First-principles data

## Ag3RbSeTe [P3m1, no. 156]
DFT-PBEsol results
elastic stiffness coefficient c13: 9.70 GPa
elastic stiffness coefficient c33: 10.91 GPa
elastic stiffness coefficient c44: 11.22 GPa
ν_VRH: 0.248
polycrystalline P-wave velocity: 2.127 km s⁻¹
transverse acoustic velocity v_T in polycrystalline form: 1.231 km s⁻¹

## InPbSb2 [R-3m]
DFT-PBEsol results
elastic stiffness coefficient c13: 47.94 GPa
elastic stiffness coefficient c33: 66.68 GPa
elastic stiffness coefficient c44: 36.34 GPa
ν_VRH: 0.340
polycrystalline P-wave velocity: 3.139 km s⁻¹
transverse acoustic velocity v_T in polycrystalline form: 1.544 km s⁻¹